Compound & Symmetry & System & Theory & Remark & Result \\
\hline
TiCu & P4/nmm & on the lattice of TiAu & rev-vdW-DF2 & - & density of states within about 0.2 eV of the Fermi level 0.701 states/eV per atom; mean Fermi velocity 3.187 10⁵ m/s \\
beta-elemental tin & - & - & PBE+SOC & - & density of states within about 0.2 eV of the Fermi level 0.461 states/eV per atom; mean Fermi velocity 12.66 10⁵ m/s \\
AgInSe$_{2}$ (AISe) & R$\bar{3}$m, #166 & - & r2SCAN+D4 & - & density of states within about 0.2 eV of the Fermi level 0.157 states/eV per atom; mean Fermi velocity 3.784 10⁵ m/s \\
RhAg intermetallic & P3m1, #156 & - & PBEsol & - & density of states within about 0.2 eV of the Fermi level 1.064 states/eV per atom; mean Fermi velocity 3.387 10⁵ m/s; Drude plasma energy (mean over directions) 5.549 eV; Drude plasma energy (in the basal plane) 6.016 eV; Drude plasma energy (along c) 4.470 eV; resistivity times mean free path, ρλ (mean over directions) 8.159 10⁻¹⁶ Ω m² \\
hafnium ruthenium platinum silicide HfRuPtSi$_{2}$ & I$\bar{4}$m2, #119 & - & r2SCAN & - & density of states within about 0.2 eV of the Fermi level 0.338 states/eV per atom; shear modulus (Hill average) 97.82 GPa; Young's modulus (Hill average) 254.6 GPa; elastic constant C11 330.8 GPa; elastic constant C12 161.1 GPa; elastic constant C13 139.5 GPa \\
Li$_{2}$AgAl intermetallic & F$\bar{4}$3m, #216 & - & optB88-vdW & - & density of states within about 0.2 eV of the Fermi level 0.327 states/eV per atom; mean Fermi velocity 10.00 10⁵ m/s \\
C15 ZrW$_{2}$ & - & - & r2SCAN & - & density of states within about 0.2 eV of the Fermi level 0.399 states/eV per atom \\
RuCuAl intermetallic & I4mm, #107 & - & r2SCAN & - & density of states within about 0.2 eV of the Fermi level 0.938 states/eV per atom; mean Fermi velocity 3.082 10⁵ m/s; Drude plasma energy (mean over directions) 4.882 eV; Drude plasma energy (in the basal plane) 5.150 eV; Drude plasma energy (along c) 4.296 eV; resistivity times mean free path, ρλ (mean over directions) 7.657 10⁻¹⁶ Ω m² \\
titanium molybdenum nitride TiMoN & I4$_{1}$md, #109 & lattice parameters set to WMoN values & optB88-vdW & - & density of states within about 0.2 eV of the Fermi level 0.748 states/eV per atom \\
tantalum tungsten molybdenum phosphide TaWMoP$_{3}$ & P3m1, #156 & - & r2SCAN & - & density of states within about 0.2 eV of the Fermi level 0.441 states/eV per atom; shear modulus (Hill average) 139.1 GPa; Young's modulus (Hill average) 347.0 GPa; elastic constant C11 342.7 GPa; elastic constant C12 131.2 GPa; elastic constant C13 167.5 GPa \\
PtCuAl4 & I422 & - & PBEsol & doubtful & density of states within about 0.2 eV of the Fermi level 0.397 states/eV per atom \\
rock-salt NbC & Fm-3m & +2.4% uniaxial strain along [110], other dimensions held & r2SCAN & - & density of states within about 0.2 eV of the Fermi level 0.367 states/eV per atom; mean Fermi velocity 8.160 10⁵ m/s; Drude plasma energy (mean over directions) 7.519 eV; resistivity times mean free path, ρλ (mean over directions) 7.265 10⁻¹⁶ Ω m²; energy relative to the unstrained cell 11.37 meV/atom; uniaxial stress, positive in tension 13.16 GPa \\